Calculated properties

At the PBEsol, with HSE06's band energies level, zinc-blende gallium(III) phosphide [F-43m, no. 216] (carriers: holes) shows a full-matrix-element hole mobility along the axis where it is largest of 270 cm2/V·s, a weighted hole mobility μ(m*_DOS/me)^(3/2) of 220 cm2/V·s, a hole transport lifetime τtr of 75 fs, a p-type Seebeck coefficient magnitude predicted by that model for 10¹⁸ carriers/cm³ of 440 μV/K, an acoustic-phonon contribution to the hole resistivity, to the nearest 5% of 25 % and a hole density-of-states effective mass (HSE06 bands) of 0.87 m_0.

At the PBEsol, with HSE06's band energies level, AlMg2LiTe4 [I-4, no. 82] (carriers: holes) shows a full-matrix-element hole mobility along the axis where it is largest of 46 cm2/V·s, a basal-plane hole mobility (tetragonal, trigonal or hexagonal crystal) of 46 cm2/V·s, a c-axis hole mobility (tetragonal, trigonal or hexagonal crystal) of 40 cm2/V·s, a weighted hole mobility μ(m*_DOS/me)^(3/2) of 40 cm2/V·s, a hole transport lifetime τtr of 22 fs and a p-type Seebeck coefficient magnitude predicted by that model for 10¹⁸ carriers/cm³ of 470 μV/K.

According to PBEsol, with HSE06's band energies, AuCsS [Cmcm, no. 63] (carriers: holes) has a full-matrix-element hole mobility along the axis where it is largest of 12 cm2/V·s, a weighted hole mobility μ(m*_DOS/me)^(3/2) of 12 cm2/V·s, a hole transport lifetime τtr of 5 fs, a p-type Seebeck coefficient magnitude predicted by that model for 10¹⁸ carriers/cm³ of 530 μV/K, an acoustic-phonon contribution to the hole resistivity, to the nearest 5% of 0.0 % and a hole density-of-states effective mass (HSE06 bands) of 1.32 m_0.

According to PBEsol, with HSE06's band energies, zinc-blende aluminum arsenide [F-43m, no. 216] (carriers: holes) has a full-matrix-element hole mobility along the axis where it is largest of 210 cm2/V·s, a weighted hole mobility μ(m*_DOS/me)^(3/2) of 180 cm2/V·s, a hole transport lifetime τtr of 67 fs, a p-type Seebeck coefficient magnitude predicted by that model for 10¹⁸ carriers/cm³ of 420 μV/K, a fraction of hole resistivity due to acoustic-phonon scattering of 25 % and a hole density-of-states effective mass (HSE06 bands) of 0.91 m_0.